First-principles data

Crystal & Case & Theory & Remark & Vacancy-hop activation energy relative to Ta self-diffusion (migration barrier difference minus binding energy) [eV] \\
\hline
Ni atom occupying an Ta site in amorphous Ni50Ta50 & avg. over sites & r2SCAN & this method missed its lab check; a learned potential made the glass; only 2 sites gave a value; sites were chosen for an easy hop of the host's atom & 0.93 \\
Nb on Ta's site in amorphous Ni50Ta50 & mean over sites & RPBE on r2SCAN geometries & the same calculation in r2SCAN missed its lab check; a learned potential made the glass; only 1 site gave a value; sites were chosen for an easy hop of the host's atom & -0.08 \\